SrPdTe (110) (I41md), film thickness 9.4 Å; DFT (PBEsol); E_vac − E_CBM 3.26 eV
BaLaNO (11-20) (R3m), film thickness 5.7 Å; HSE06 hybrid DFT; E_vac − E_CBM 1.21 eV
Na4UO5 (001) (I4/m), film thickness 6.9 Å; PBEsol+U; E_vac − E_CBM 1.33 eV
LiCl (P42/mnm), (001) surface, 11.8 Å film; r2SCAN meta-GGA; E_vac − E_CBM 1.19 eV
Sc2InN3 (010) (C2/c), film thickness 9.6 Å; r2SCAN meta-GGA; E_vac − E_CBM 3.57 eV
HgZnS2 (Pna21), (100) surface, 10.2 Å film; HSE12s; E_vac − E_CBM 4.24 eV
ordered Mg0.5Cd0.5S0.5Se0.5 (010) (Pm), film thickness 6.2 Å; DFT (PBEsol); E_vac − E_CBM 3.76 eV
Pb2HgS2I2 (010) (C2/m), film thickness 6.6 Å; HSE06 hybrid DFT; E_vac − E_CBM 3.47 eV
Pb2HgO2Cl2 (C2/m), (010) surface, 9.7 Å film; sX-LDA; E_vac − E_CBM 3.14 eV
PdN2O6 (P21/c), atomically thin sheet, 2L; r2SCAN+rVV10; E_vac − E_CBM 5.35 eV
KHg2AlS4 (100) (I222), film thickness 12.8 Å; r2SCAN+D3(BJ)-ATM; E_vac − E_CBM 4.05 eV
ordered HfSSe0.6Te0.4 (Cm), atomically thin sheet, 2L; r2SCAN meta-GGA; E_vac − E_CBM 4.87 eV
CoAsO4 (Imma), (110) surface, 4.0 Å film; DFT (PBEsol); E_vac − E_CBM 6.02 eV
PbB2Se4 (100) (I422), film thickness 14.8 Å; TASK; E_vac − E_CBM 3.19 eV
ordered InSe0.75S0.25, P at the S position (P(S)) (site 2 of 2) in a sheet, 1 out of 4; HSE06 hybrid DFT; E_vac − E_CBM 5.40 eV
In5N2As2Sb (010) (Cm), film thickness 8.0 Å; r2SCAN meta-GGA; E_vac − E_CBM 4.18 eV
Ba2CuGe2O7 (P-421m), (100) surface, 12.7 Å film; HISS; E_vac − E_CBM 2.40 eV
MgGaAs (100) (C2), film thickness 3.7 Å; HSE06 hybrid DFT; E_vac − E_CBM 4.22 eV
ordered Ba0.5Sr0.5ZrO3 (100) (I-42m), film thickness 8.7 Å; PBE0@PBE; E_vac − E_CBM 1.35 eV
ordered Cd0.5Hg0.5S0.5Se0.5 (100) (Pmn21), film thickness 8.5 Å; BEEF-vdW; E_vac − E_CBM 4.77 eV
ilmenite-type SnTiO3, atomically thin sheet, 2L; HISS; E_vac − E_CBM 2.89 eV
Hf2PtSe4Te2, atomically thin sheet; HISS (remark: doubtful); E_vac − E_CBM 4.39 eV
InGaTe3 (C2), (100) surface, 6.4 Å film; HSE06 hybrid DFT; E_vac − E_CBM 4.61 eV
Ca2GeS4 (Fddd), (010) surface, 12.1 Å film; HSE06 hybrid DFT; E_vac − E_CBM 3.48 eV